DFT results

LaPtSbO6 [P-31c, No. 163] by r2SCAN+rVV10 (remark: doubtful: it includes the strain energy of another functional's geometry) => energy relative to the P312 order -0.123 meV/atom
SrSbAsO6 [P-31m, No. 162] by HSE06 (remark: doubtful: it includes the strain energy of another functional's geometry) => energy relative to the P312 order 32.36 meV/atom
BaCuO6I [P-31m] by r2SCAN (remark: doubtful) => energy relative to the P312 order 409.0 meV/atom
YZrSbO6 [P-31m, No. 162] by HSE12 (remark: doubtful: it includes the strain energy of another functional's geometry) => energy relative to the P312 order 21.12 meV/atom
SrRuTeO6 [P-31m] by LDA (remark: doubtful: it includes the strain energy of another functional's geometry) => energy relative to the P312 order 113.1 meV/atom
Na2TeF6 [P-31m, No. 162], ordering with P-31m symmetry, 33% of pairs unlike by MS2 => energy relative to the P312 order 382.1 meV/atom
SrRuFeO6 [P-31m, No. 162] by revTPSS (remark: not the ground state; doubtful: it includes the strain energy of another functional's geometry) => energy relative to the P312 order -2.509 meV/atom
FePbTeO6 [P-31m, No. 162] by LDA (remark: doubtful: it includes the strain energy of another functional's geometry) => energy relative to the P312 order 161.9 meV/atom
TlMgSbBr6 [P-31c, No. 163] by HSE06 => energy relative to the P312 order -0.056 meV/atom
BaOsGeO6 [P-31c, No. 163] by PBEsol => energy relative to the P312 order -0.375 meV/atom
SnTiPtSe6 [P-31c] by PET-OMat-S (machine-learned potential) (remark: doubtful: it includes the strain energy of another functional's geometry) => energy relative to the P312 order -4.003 meV/atom
BaMoAsO6 [P-31m, No. 162] by OFR2 (remark: doubtful: it includes the strain energy of another functional's geometry) => energy relative to the P312 order 36.04 meV/atom
RbLiPtF6 [P-31m, No. 162] by HSEsol+SOC (remark: doubtful: it includes the strain energy of another functional's geometry) => energy relative to the P312 order 739.8 meV/atom
CsYMnCl6 [P-31m, No. 162] by BEEF-vdW (remark: doubtful: it includes the strain energy of another functional's geometry) => energy relative to the P312 order 75.89 meV/atom
HfSnPtS6 [P-31c, No. 163] by PET-MAD-S 1.6 (machine-learned potential) (remark: doubtful: it includes the strain energy of another functional's geometry) => energy relative to the P312 order -0.680 meV/atom
CsMnVF6 [P-31m, No. 162] by BEEF-vdW (remark: doubtful: it includes the strain energy of another functional's geometry) => energy relative to the P312 order 46.44 meV/atom
NaLiCuF6 [P-31m, No. 162] by N12 (remark: doubtful: it includes the strain energy of another functional's geometry) => energy relative to the P312 order 186.0 meV/atom
BaPtTeS6 [P-31c, No. 163] by MS2 (remark: doubtful: it includes the strain energy of another functional's geometry) => energy relative to the P312 order 0.406 meV/atom
ZrTiWTe6 [P-31m, No. 162] by HSE06 (remark: doubtful: it includes the strain energy of another functional's geometry) => energy relative to the P312 order -4.643 meV/atom
PtZrSnSe6 [P-31m, No. 162] by HSE06 (remark: doubtful: it includes the strain energy of another functional's geometry) => energy relative to the P312 order -48.15 meV/atom
HfNbSnS6 [P-31m, No. 162] by LDA (remark: doubtful: it includes the strain energy of another functional's geometry) => energy relative to the P312 order 9.563 meV/atom
InMnVF6 [P-31c] by PBEsol+U (remark: doubtful: it includes the strain energy of another functional's geometry) => energy relative to the P312 order -0.497 meV/atom
LaIrSbO6 [P-31m, No. 162] by optB88-vdW (remark: doubtful: it includes the strain energy of another functional's geometry) => energy relative to the P312 order 42.23 meV/atom
BaIrAlO6 [P-31m, No. 162] by LAK (remark: doubtful: it includes the strain energy of another functional's geometry) => energy relative to the P312 order 200.8 meV/atom
LaSnSbO6 [P-31c] by HSE12 (remark: doubtful: it includes the strain energy of another functional's geometry) => energy relative to the P312 order -0.336 meV/atom